Computed values

Sc5InN6 [Cmmm] / LAK / effective mass of electrons: 0.33 m0